Calculated properties

formula  space group  theory  remark  Mg2C–Be2C mixing energy (Fm-3m endmembers as reference) [meV per atom]
Mg3BeC2  Pn-3m  r2SCAN+D3(BJ)  doubtful: the cell and its end members may not have kept one structure  236.0
MgBeC  F-43m  PET-MAD-S 1.6 (machine-learned potential)  -  232.3